{"formula": "an adatom of H on free-standing monolayer arsenene (buckled honeycomb)", "xc": "HSE06", "stable charge state at midgap Fermi level [e]": 0.00, "upper end of the range of stable charges [e]": 1, "q_min (stable charge states) [e]": -1}
{"formula": "Al3Sc", "sg": "No. 221", "case": "isolated 3.03 nm thick (110) slab, 21 atomic layers, both faces Al-terminated, 300 K, current along [1-10]", "xc": "PBEsol on rescaled r²SCAN geometries", "remark": "not checked against measurements", "ballistic electrical conductance per unit width with a rigid -0.2 eV shift of the Fermi level [G₀/nm]": 17.5, "ballistic electrical conductance per unit width with a rigid -0.1 eV shift of the Fermi level [G₀/nm]": 18.3, "ballistic electrical conductance per unit width with a rigid +0.1 eV shift of the Fermi level [G₀/nm]": 17.7, "ballistic electrical conductance per unit width with a rigid +0.2 eV shift of the Fermi level [G₀/nm]": 16.1}